PBEsol predicts that Hf3Co4Ni2Si6 [F222, no. 22] ((001) in-plane biaxial strain of +0.5%) has a lattice constant a of 5.257 Å, a lattice constant b of 9.667 Å, a lattice constant c of 15.61 Å, a density of 8.849 g/cm³, a mean distance to the nearest neighbour of 2.355 Å and a shortest distance from Si to its first shell of neighbours of 2.227 Å.